Computed values

Crystal	Space group	Method	Result
spinel MgRh2O4	-	r2SCAN+U+rVV10	total magnetic moment per atom 0.00 Bohr magnetons per atom
KCdF3	Im-3	GGA-PBE	ΔH_f -2.44 eV atom⁻¹